We ran r²SCAN on a dilute Nb dopant in HfCrP (space group Pnma) (remark: it replaces Hf; with a chemical potential of -1.66 eV for the replaced atom) and found that its solution energy referenced to the solute's elemental chemical potential is -0.97 eV.

We ran r²SCAN on a dilute Te dopant in FeIr3 (space group Pm-3m) (remark: it replaces Ir; with a chemical potential of -0.03 eV for the replaced atom) and found that its solution energy referenced to the solute's elemental chemical potential is 1.34 eV.